Calculated properties

H_i defect in amorphous In-Ga-Zn oxide, cation ratio In:Ga:Zn = 4:2:3, 168-atom model no. 5
functional: r2SCAN
remark: a learned potential made the glass; not checked against measurements
average relative energy across all O sites, with the most stable configuration found as zero, charge +1: 1.04 eV
standard deviation of the O-site energies, all sites, +1 charge state: 0.41 eV

interstitial H in amorphous In-Zn oxide (In:Zn = 1:3), 153-atom sample no. 5
functional: r2SCAN
remark: a learned potential made the glass; not checked against measurements
average relative energy across all O sites, with the most stable configuration found as zero, charge +1: 0.92 eV
standard deviation of the O-site energies, all sites, +1 charge state: 0.32 eV

interstitial hydrogen in amorphous gallium zinc oxide (Ga:Zn = 1:5), 150-atom model no. 5
functional: r2SCAN
remark: a learned potential made the glass; not checked against measurements
average relative energy across all O sites, with the most stable configuration found as zero, charge +1: 0.81 eV
standard deviation of the O-site energies, all sites, +1 charge state: 0.34 eV

H_i in amorphous InGaZnO4 with a low mass density of 4.75 g/cm³, 168-atom model no. 1
functional: r2SCAN
remark: a learned potential made the glass; not checked against measurements
average relative energy across all O sites, with the most stable configuration found as zero, charge +1: 0.67 eV
standard deviation of the O-site energies, all sites, +1 charge state: 0.38 eV